NbSn5 in Pmma, Ta substituting for Nb, 1 in 4; r²SCAN+SOC; density of states N(E) averaged over approximately E_F ± 0.4 eV: 0.430 states/eV per atom
TiCu2Al in Fm-3m, Cu-site Nb (NbCu), 1 out of 16; r²SCAN+D3(BJ); density of states N(E) averaged over approximately E_F ± 0.4 eV: 0.442 states/eV per atom
WAl5 in P6322, Ru substituting for Al (site 1 of 3), 1 in 40; PBEsol; density of states N(E) averaged over approximately E_F ± 0.4 eV: 0.300 states/eV per atom
Ti2W5C3N4 in P3m1, P substituting for N (site 2 of 4), 8.33% P; HSE06; density of states N(E) averaged over approximately E_F ± 0.4 eV: 0.268 states/eV per atom
Hf3Rh2Al3 in P-62m, Al-site Ge (GeAl), 1 out of 9; r²SCAN+SOC; density of states N(E) averaged over approximately E_F ± 0.4 eV: 0.420 states/eV per atom
IrRuPt8Ni2Si8 in Pm; r²SCAN+rVV10; density of states N(E) averaged over approximately E_F ± 0.4 eV: 0.399 states/eV per atom
Pt4Pd3Sb in C2/m, Sb-site Pb (PbSb), 1 out of 4; MS-B86bl (remark: doubtful: the k-mesh, or the interpolation on it, may be too coarse); density of states N(E) averaged over approximately E_F ± 0.4 eV: 1.015 states/eV per atom
FeAl2 in Fd-3m, neutral Al-on-Fe antisite defect (AlFe), cell size N_atoms = 24; SCAN+rVV10; density of states N(E) averaged over approximately E_F ± 0.4 eV: 0.592 states/eV per atom
Co3Pd3HfGe4 in Pm; WC; density of states N(E) averaged over approximately E_F ± 0.4 eV: 0.593 states/eV per atom
TaNiTe2 in Pmna, neutral Ta self-interstitial (Ta_{i}), cell size N_atoms = 32; PBEsol; density of states N(E) averaged over approximately E_F ± 0.4 eV: 0.463 states/eV per atom
Ga3S4 in I41/amd, neutral missing S atom (VS), cell size N_atoms = 28; BEEF-vdW; density of states N(E) averaged over approximately E_F ± 0.4 eV: 0.218 states/eV per atom
Hf3VN4 in Pm-3m; r²SCAN+D3(BJ) (remark: not the ground state); density of states N(E) averaged over approximately E_F ± 0.4 eV: 0.240 states/eV per atom; spin polarisation in the vicinity of the Fermi level: 12.09 %; largest local magnetic moment (spin contribution): 1.915 μ_B
InAu2Sb in Pm, neutral missing Au atom (VAu) (next to 2 Au, 4 In and 2 Sb), cell size N_atoms = 32; r²SCAN+SOC; density of states N(E) averaged over approximately E_F ± 0.4 eV: 0.385 states/eV per atom
IrSn in P-3m1, Ir-site Sb (SbIr), 1 out of 18; r²SCAN+SOC; density of states N(E) averaged over approximately E_F ± 0.4 eV: 0.454 states/eV per atom
Ti6AuGa5 in Immm; HISS; density of states N(E) averaged over approximately E_F ± 0.4 eV: 0.515 states/eV per atom
Ti2Sn in P63/mmc, Sb substituting for Sn, 1 in 12; rMS-RPBEl (remark: doubtful: the average over energy may be far from the value at the Fermi level itself, and can even change the other way); density of states N(E) averaged over approximately E_F ± 0.4 eV: 0.888 states/eV per atom